{"formula": "fluorinated m-HfO₂(1̄11) slab with 18.3 F atoms per nm² of surface", "case": "C atom (bonded to 2 H, C and Zn; C-C 1.53 Å, C-Zn 1.92 Å) of intact adsorbed ZnEt2, coverage 0.76 per nm²", "xc": "r2SCAN ΔSCF on r2SCAN+rVV10 geometries", "remark": "its lab check passed, but had no case like this; the surface is metastable, as it has a lower form; a bond of the surface opens", "C 1s binding energy (referenced to the vacuum level of the adsorbate-free surface, calibrated to one measured line) [eV]": 289.06}
{"formula": "amorphous Al2O3 with 7.2 OH per nm²", "case": "C atom (in C16H41HfN4; bonded to 2 H, N and C; C-N 1.46 Å, C-C 1.53 Å; one of 7 alike) of reacted Hf(NEt2)4 (turned into C16H41HfN4 (with H from the slab, on O)), coverage 0.45 per nm²", "xc": "PBEsol ΔSCF on r2SCAN+rVV10 geometries", "remark": "its lab check passed, but had no case like this; one small patch, and a learned potential made the glass; the surface is metastable, as it has a lower form; other products may be lower", "C 1s binding energy (referenced to the vacuum level of the adsorbate-free surface, calibrated to one measured line) [eV]": 290.34}